Simulation summary

According to transition-state theory on ωB97M-V//r2SCAN+rVV10, tricarbonyl(trimethylenemethane)ruthenium adsorbed on a full inhibitor layer of HCOOH (bound by HCOOH + OH* → CHO2* + H2O; 1.4 per nm²), less one molecule per cell, on methylated amorphous SiO2 (a model of SiOCH), with 2.8 Si-CH3 and 1.4 OH per nm² (1.45 nm² cell) (remark: not checked against measurements; one patch of a glass that a learned potential made; the slab may have a lower form; with estimated vibrations) has a log10 of the molecular desorption rate constant in s⁻¹ at 150 °C of 12.1.

At the transition-state theory on rev-vdW-DF2//r2SCAN+rVV10 level, tricarbonyl(trimethylenemethane)ruthenium adsorbed on a full inhibitor layer of acetylacetone (enol) (bound by Hacac + OH* → C5H7O2* + H2O; 2.8 per nm²) on w-CoO(0001) with a bridging OH density of 5.7 × 10¹⁴ cm⁻² (Co native oxide model) (surface cell area 1.40 nm²) (remark: not checked against measurements; this method nearly closes the oxide's gap; with estimated vibrations) shows a log10 of the molecular desorption rate constant in s⁻¹ at 150 °C of 12.8.

At the transition-state theory on HSE06-D3(BJ)//r2SCAN+rVV10 level, tetrakis(dimethylamido)hafnium adsorbed on a full inhibitor layer of butylphosphonic acid (bound by BuPO3H2 + OH* → PC4H10O3* + H2O; 4.7 per nm²) on amorphous Ta2O5 with 4.7 OH per nm² (1.27 nm² cell) (remark: not checked against measurements; one patch of a glass that a learned potential made; the slab has a lower form; with estimated vibrations) shows a log10 of the molecular desorption rate constant in s⁻¹ at 150 °C of 11.8.

At the transition-state theory on HSE06-D3(BJ)//r2SCAN+rVV10 level, tricarbonyl(trimethylenemethane)ruthenium adsorbed on a full inhibitor layer of acetylacetone (enol) (bound by Hacac + OH* → C5H7O2* + H2O; 3.6 per nm²) on a-Al₂O₃ with an OH site density of 7.2 sites/nm² (surface cell area 1.11 nm²) (remark: not checked against measurements; one patch of a glass that a learned potential made; the slab has a lower form; with estimated vibrations) shows a log10 of the molecular desorption rate constant in s⁻¹ at 150 °C of 12.0.

At the transition-state theory on r2SCAN+rVV10 level, H2 adsorbed on NH₂/NH-terminated a-Si₃N₄ (4.3 and 4.3 groups/nm², respectively) following N–H* + MoOF₄(g) → N–MoOF₃* + HF(g) (surface cell area 1.16 nm²) (remark: not checked against measurements; one patch of a glass that a learned potential made; the slab has a lower form) shows a log10 of the molecular desorption rate constant in s⁻¹ at 350 °C of 13.0 and a log10 of the molecular desorption rate constant in s⁻¹ at 450 °C of 13.0.

At the transition-state theory on rev-vdW-DF2//r2SCAN+rVV10 level, dicarbonyl(methylcyclopentadienyl)(nitrosyl)molybdenum adsorbed on a full inhibitor layer of acetylacetone (enol) (bound by Hacac → C5H7O2* + ½ H2; 3.3 per nm²) on pristine Mo(110) (surface cell area 1.54 nm²) (remark: not checked against measurements; with estimated vibrations) shows a log10 of the molecular desorption rate constant in s⁻¹ at 150 °C of 12.7.

At the transition-state theory on rev-vdW-DF2//r2SCAN+rVV10 level, bis(ethylcyclopentadienyl)ruthenium adsorbed on a full inhibitor layer of (dimethylamino)trimethylsilane (bound by SiMe3(NMe2) → SiC5H14N* + ½ H2; 2.0 per nm²) on bare W(110) (1.48 nm² cell) (remark: not checked against measurements; with estimated vibrations) shows a log10 of the molecular desorption rate constant in s⁻¹ at 150 °C of 12.6.

At the transition-state theory on HSE06-D3(BJ)//r2SCAN+rVV10 level, bis(cyclopentadienyl)dihydridomolybdenum adsorbed on H-passivated Si(100)-2×1 with each dimer atom bonded to one H (surface cell area 1.18 nm²) (remark: not checked against measurements) shows a log10 of the molecular desorption rate constant in s⁻¹ at 150 °C of 10.7, a log10 of the molecular desorption rate constant in s⁻¹ at 250 °C of 11.9 and a log10 of the molecular desorption rate constant in s⁻¹ at 350 °C of 12.7.